r2SCAN+rVV10 gives a 4-atom Mo cluster on CH3-terminated Si(111), with one CH3 per top-layer Si atom (remark: this method missed its lab check; reactions weren't searched for, so a lower one may exist) an energy difference E(surface bonds broken) − E(lowest intact form) of -2.01 eV.

r2SCAN+rVV10 predicts that Mo_5 on the (101) face of α-cristobalite SiO2, single silanol number 4.9 OH/nm² (remark: this method missed its lab check; reactions weren't searched for, so a lower one may exist) has an energy difference E(surface bonds broken) − E(lowest intact form) of -1.98 eV.